gas-phase ion-pair formation e⁻ + Cu(NH2)(acac) → Cu(NH2)⁺ + acac⁻ + e⁻, acac: acetylacetonato | PBE0-D3(BJ)//ωB97X-D3(BJ) (remark: not checked against measurements) | minimum energy thermochemically required for the reaction at 0 K 8.48 eV
ionizing collision of an electron with a free SiOBr2 molecule producing SiBr2 + O⁺ + 2e | PBE0-D3(BJ)//ωB97X-D3(BJ) (remark: not checked against measurements) | minimum energy thermochemically required for the reaction at 0 K 19.14 eV
gas-phase dissociative ionization e⁻ + Nb(vinyl)F4 → Nb(vinyl)F3⁺ (rearranged) + F + 2 e⁻ | ωB97M-V//ωB97X-D3(BJ) (remark: not checked against measurements) | minimum energy thermochemically required for the reaction at 0 K 12.72 eV
reaction SiCl(NH2)2(g) + e⁻ → SiCl(NH2)⁺(g) + NH2⁻(g) + e⁻ | B2GP-PLYP-D3(BJ)//ωB97X-D3(BJ) (remark: not checked against measurements) | minimum energy thermochemically required for the reaction at 0 K 10.75 eV
gas-phase DEA reaction HfOI + e⁻ → HfI + O⁻ | ωB97M-V//ωB97X-D3(BJ) (remark: not checked against measurements) | minimum energy thermochemically required for the reaction at 0 K 6.00 eV
the gas-phase dissociative electron attachment e⁻ + AlH3(OH2) → AlH3⁻ + H2O | B2GP-PLYP-D3(BJ)//ωB97X-D3(BJ) (remark: not checked against measurements) | minimum energy thermochemically required for the reaction at 0 K 0.46 eV
ion-pair production in the gas phase (e + ZnF(OH) → Zn(OH)⁺ + F⁻ + e) | r2SCAN-D4//ωB97X-D3(BJ) (remark: not checked against measurements) | minimum energy thermochemically required for the reaction at 0 K 10.78 eV
dissociative electron attachment to gas-phase Rh(SiH3)(CO)3 forming SiH3⁻ and Rh(CO)3 | r2SCAN-D4//ωB97X-D3(BJ) (remark: not checked against measurements) | minimum energy thermochemically required for the reaction at 0 K 1.43 eV
gas-phase dissociative ionization e⁻ + ZrCpMe → ZrMe + Cp⁺ + 2 e⁻ | CCSD(T)//ωB97X-D3(BJ) (remark: not checked against measurements; a ground state's spin is unsure; spin-contaminated) | minimum energy thermochemically required for the reaction at 0 K 13.01 eV
gas-phase dissociative ionization e⁻ + TiF4(py) → TiF4 + pyridine⁺ + 2 e⁻, py: pyridine | B2GP-PLYP-D3(BJ)//ωB97X-D3(BJ) (remark: not checked against measurements) | minimum energy thermochemically required for the reaction at 0 K 10.03 eV
the gas-phase ion-pair formation e⁻ + HfMeF → HfMe⁺ + F⁻ + e⁻ | CCSD(T)//ωB97X-D3(BJ) (remark: not checked against measurements; the spin-orbit correction may lower a closed shell slightly too much) | minimum energy thermochemically required for the reaction at 0 K 10.03 eV
ionizing collision of an electron with a free AsBr2 molecule producing AsBr + Br⁺ + 2e | ωB97M-V//ωB97X-D3(BJ) (remark: not checked against measurements) | minimum energy thermochemically required for the reaction at 0 K 14.23 eV
ionizing collision of an electron with a free CF2ClCF2Cl molecule producing CF2ClCFCl + F⁺ + 2e, parent molecule: 1,2-dichlorotetrafluoroethane | r2SCAN-D4//ωB97X-D3(BJ) | minimum energy thermochemically required for the reaction at 0 K 22.29 eV
dissociative electron attachment to gas-phase MoF producing Mo⁻ and F | r2SCAN-D4//ωB97X-D3(BJ) (remark: not checked against measurements) | minimum energy thermochemically required for the reaction at 0 K 4.50 eV
gas-phase dissociative ionization e⁻ + ZnEtF → ZnF⁺ + C2H5 + 2 e⁻ | r2SCAN-D4//ωB97X-D3(BJ) (remark: not checked against measurements) | minimum energy thermochemically required for the reaction at 0 K 12.45 eV
the gas-phase ion-pair formation e⁻ + ZrH3(SH) → ZrH3⁺ + SH⁻ + e⁻ | ωB97M-V//ωB97X-D3(BJ) (remark: not checked against measurements) | minimum energy thermochemically required for the reaction at 0 K 9.14 eV